DFT results

clean Si(001)-2×1 terminated by a monolayer of Ge, neutral As atom on Si's site, surface cell area 2.36 nm²
functional: r2SCAN+rVV10
mean length of the As atom's bonds to the host (in the ninth atomic layer): 2.42 Å